DFT results

Co1 Ni3 (space group No. 129) / PBEsol / polycrystalline shear wave velocity: 3.453 km s⁻¹ / θD from the mean sound velocity: 526.0 K
Ba3 S1 Se2 (space group No. 164), -1% biaxial strain in the (11-20) plane / HSE06 / computed electronic band gap: 2.9 eV